Calculations on the (110) surface of Ti3FeN (Cmcm) (11.4 Å film) with DFT-LDA yield a density of states within about 0.2 eV of the Fermi level of 0.795 states/eV per atom.
Calculations on the (110) surface of Sc3RuPd2 (P4/mmm) (9.1 Å film) with r2SCAN meta-GGA yield a density of states within about 0.2 eV of the Fermi level of 0.623 states/eV per atom.
Calculations on the (110) facet of Mo1 Si6 Ta1 W1 (I4mm) (4.5 Å thin film) with HSE06 hybrid DFT yield a density of states within about 0.2 eV of the Fermi level of 0.422 states/eV per atom.
Calculations on the (100) surface of BaPdGe3 (I4mm) (6.8 Å film) with HSE06 hybrid DFT yield a density of states within about 0.2 eV of the Fermi level of 0.377 states/eV per atom.
Calculations on the (110) surface of TiTa2 (I4/mmm) (13.9 Å film) with TASK yield a density of states within about 0.2 eV of the Fermi level of 1.393 states/eV per atom.
With r2SCAN+D3(BJ)+SOC, we obtain for the (110) facet of Hf2 Mo1 Pd1 (Fm-3m) (11.5 Å thin film) a density of states within about 0.2 eV of the Fermi level of 0.691 states/eV per atom.
Calculations on Nb1 Sn1 Zr1 (I4/mmm) with HSE06 hybrid DFT yield a density of states within about 0.2 eV of the Fermi level of 0.416 states/eV per atom.
With rMS-RPBEl, we obtain for the (11-20) surface of Y3Sc2 (R-3m) (6.8 Å film) a density of states within about 0.2 eV of the Fermi level of 2.150 states/eV per atom.
Calculations on the (100) facet of P1 Sc5 Se4 (I4/m) (4.3 Å thin film) with DFT (PBEsol) (remark: doubtful) yield a density of states within about 0.2 eV of the Fermi level of 0.711 states/eV per atom.
With rev-vdW-DF2, we obtain for the (100) surface of ScHfSn (P4/nmm) (6.3 Å film) a density of states within about 0.2 eV of the Fermi level of 1.332 states/eV per atom.
Calculations on the (10-10) surface of ZrTiGe (P-62m) (12.2 Å film) with r2SCAN meta-GGA yield a density of states within about 0.2 eV of the Fermi level of 0.931 states/eV per atom.
With WC, we obtain for a (100) film of Pd4AgSn (about 8 Å thick (on the ordered crystal's own axes)) a density of states within about 0.2 eV of the Fermi level of 0.485 states/eV per atom.
With r2SCAN meta-GGA, we obtain for the (110) facet of Cr4 V5 Zn1 (P4/mmm) (4.1 Å thin film) a density of states within about 0.2 eV of the Fermi level of 1.213 states/eV per atom.
With DFT (PBEsol), we obtain for Ti4C (R-3m) a density of states within about 0.2 eV of the Fermi level of 1.129 states/eV per atom.
With vdW-DF2, we obtain for CaIrP (I41md) a density of states within about 0.2 eV of the Fermi level of 0.421 states/eV per atom.
Calculations on Pt1 Sn6 Sr2 (P-3m1) with DFT-LDA yield a density of states within about 0.2 eV of the Fermi level of 0.463 states/eV per atom.